Computed values

formula, symmetry, functional, volume per atom [A^3/atom]
Sr2YAlAg2Se6, Cm, r²SCAN, 25